DFT results

Formula; System; Method; Remark; Result
a-SiO2 surface at a coverage of 4.1 OH/nm²; "band of the skeletal bend at CH bonded to two C and Hf (mixed with the bend of CH bonded to two C and Hf; skeletal bend at Hf bonded to five C, N and two O; 2 modes per cell) at the reacting site after the step O-H* + O-Hf(C5H5)(NMe2)2* → (O)2Hf(C5H5)(NMe2)* + HNMe2 (earlier: HfCp(NMe2)3 binds at O-H and loses NMe2 as HNMe2), computational cell 1.5 nm² in area"; rev-vdW-DF2; "not checked against measurements; one small patch, and a learned potential made the glass; the product may have lower forms"; infrared intensity (per cell, field normal to the surface) 0.3 km/mol
(001) face of silicon (2×1 structure, rest of the surface covered with H); band of the antisymmetric deformation of SiH3 bonded to Ge (2 modes per cell) at the reacting site after the step SiH3Cl(g) → SiH3* + Cl* (at neighbouring atoms of two dimers in one row (bare Ge and bare Ge)), computational cell 2.4 nm² in area; PBEsol; "not checked against measurements; the product may have lower forms; rough, from few k-points"; infrared intensity (per cell, summed over both in-plane directions) 120 km/mol